Calculated properties

| formula | space group | functional | resistivity times mean free path, ρλ (in the basal plane) [10⁻¹⁶ Ω m²] | resistivity times mean free path, ρλ (along c) [10⁻¹⁶ Ω m²] |
|---|---|---|---|---|
| 3R-tantalum(IV) sulfide | - | PBE+D3(BJ) | 10.99 | 344.8 |
| CuAl3 | I4/mmm | PBEsol | 5.955 | 6.603 |
| EuGe2-type calcium disilicide | - | LDA | 24.17 | 43.38 |
| TiHfC2 | R-3m | PBEsol | 26.09 | 21.47 |
| niobium(IV) oxide (NbO2) | R3m | PBE+D3(BJ) | 7.648 | 397.5 |
| HfZrCN | R3m | PBEsol | 10.43 | 10.42 |
| NbTaC2 | P-6m2 | PBE | 11.15 | 6.274 |
| TaSiC2 | R3m | PBEsol | 16.60 | 12.50 |
| NiAs-type palladium monoantimonide | - | PBE | 10.06 | 10.78 |
| Co2CuAl2 | I4/mmm | PBEsol | 9.399 | 15.36 |
| TiNbCN | R3m | PBEsol | 7.168 | 12.58 |
| Zr2Ag | I4/mmm | PBEsol | 15.05 | 12.62 |